Calculated properties

1. NaPbB5O9 [P21/c]: r2SCAN energy of formation -2.4 eV/atom
2. AgZrO(PO4) [C2/c]: r2SCAN electron mass (along b) 0.45 m_e, electron mass (at 3° from a) 0.63 m_e, electron mass (at 3° from the normal to the ab plane) 0.68 m_e
3. Y4MgAg3 [Pmmm]: r2SCAN nearest neighbours (Y–Ag) 3.09 Å, nearest neighbours (Y–Mg) 3.18 Å
4. Ca2AlRuO6 [P4/mmm]: r2SCAN Neel temperature 335 K, mean field temperature 556 K, Curie Weiss temperature -528 K, magnon bandwidth 118 meV, fastest magnon speed 55 km/s, slowest magnon speed 33 km/s
5. C10H12Cl2CuN4O2 [P-1]: r²SCAN+rVV10 distance to the next valence band of its spin 0.30 eV
6. NaCuThS3 [Cmcm]: r2SCAN elastic constant (C44) 6.4 GPa, elastic constant (C55) 30.1 GPa, elastic constant (C66) 11.2 GPa
7. CsNpSn2Br8 [P-1]: r²SCAN+rVV10 electron mass (at 4° from [1−10]) 32 m_e
8. Tl2PuGeTe4 [P2/m]: r²SCAN+rVV10 electrons per atom (filled shells, Ge 4s) 1.9, band centre from the Fermi level (filled shells, Ge 4s) -6.81 eV, electrons per atom (filled shells, Ge 4p) 2.0, electrons per atom (filled shells, Te 5s) 1.7, band centre from the Fermi level (filled shells, Te 5s) -10.71 eV, electrons per atom (filled shells, Te 5p) 4.2